First-principles data

With DFT-HSE06, we obtain for the La–Nb complex (LaZr–NbZr) in monoclinic zirconia (charge +1, spin 1/2, about C1 symmetry, nucleus: Zr with 7 O at 2.03 to 2.32 Å, 2.23 Å from the atom with the most spin) (remark: a lower, rearranged state exists; the isotropic part is numerically unsure by about 3 MHz; the isotropic part lacks core polarization) an isotropic component of the ⁹¹Zr hyperfine tensor of -4.77 MHz.